Cd₂Hg₄STe₅ (space group P3m1, trigonal), +0.5% uniaxial strain along [1-100] by SOGGA => minimum optical phonon frequency ω_min at the Γ point (imaginary modes negative) 14.78 cm-1
ZrCr₂SiC₄ (space group P3m1, trigonal) by AM05 (remark: doubtful: the average over energy may be far from the value at the Fermi level itself, and can even change the other way) => density of states within about 0.2 eV of the Fermi energy 0.513 states/eV per atom
Ti4Ni4In2SbP (space group I-4) by DFT (PBEsol) => G_VRH 74.69 GPa, polycrystalline Young's modulus (Hill) 190.8 GPa, second-order elastic constant C11 246.5 GPa, second-order elastic constant C12 87.15 GPa, second-order elastic constant C13 93.24 GPa
ZnInAsS (space group R3m, rhombohedral) by PET-OMAD-S (machine-learned potential) => B_0 59 GPa